Simulation summary

Formula & Symmetry & Case & Theory & Remark & Result \\
\hline
LaZnAl2Si & I4mm & La-site Hf (HfLa), site fraction 1/9 & AM05 & - & density of states within about 0.4 eV of the Fermi level 0.471 states/eV per atom \\
CuAl2-type FeSn2 & - & Fe-site Ti (TiFe), with 25% titanium & optPBE-vdW & not the ground state & density of states within about 0.4 eV of the Fermi level 0.696 states/eV per atom; spin polarisation near the Fermi level -24.09 %; net spin moment of the cell 4.395 μB; largest spin moment on one atom 2.227 μB \\
TiAuZnGa & Pmmm & neutral Au monovacancy (VAu), supercell of 32 atoms & BEEF-vdW & - & density of states within about 0.4 eV of the Fermi level 0.675 states/eV per atom \\
CrMnAl & I4mm & - & GGA-PBEsol & - & density of states within about 0.4 eV of the Fermi level 0.611 states/eV per atom \\
MnAl12 & Im-3 & Al-site Cd (CdAl), site fraction 1/24 & OFR2 & - & density of states within about 0.4 eV of the Fermi level 0.322 states/eV per atom \\
BaPd5 & P6/mmm & Pd-site Cd (CdPd) (6-fold site), site fraction 1/30 & HSE & - & density of states within about 0.4 eV of the Fermi level 0.588 states/eV per atom \\
Sc2Rh5CuB2 & P4/mbm & Cu-site Ni (NiCu), site fraction 1/4 & r²SCAN & - & density of states within about 0.4 eV of the Fermi level 0.510 states/eV per atom \\
MoAl5 & R-3c & Mo-site Cu (CuMo), site fraction 1/8 & GGA-PBEsol & - & density of states within about 0.4 eV of the Fermi level 0.314 states/eV per atom \\
Mg5In & C2 & Mg-site Zn (ZnMg) (site 5 of 5), site fraction 1/50 & GGA-PBEsol & - & density of states within about 0.4 eV of the Fermi level 0.406 states/eV per atom \\
Ba2Au4AgSi3 & P-4m2 & neutral Ba monovacancy (VBa), supercell of 30 atoms & GGA-PBEsol & - & density of states within about 0.4 eV of the Fermi level 0.434 states/eV per atom \\
Sc4C2F & R-3m & neutral Sc vacancy (6-fold site), 28-atom cell & GGA-PBEsol & - & density of states within about 0.4 eV of the Fermi level 0.508 states/eV per atom \\
Fe5Al6 & C2/m & Cr substituting for Fe (8-fold site), 1 in 15 & AM05 & - & density of states within about 0.4 eV of the Fermi level 0.963 states/eV per atom; spin polarisation near the Fermi level -43.11 %; net spin moment of the cell 13 μB; largest spin moment on one atom 2.373 μB \\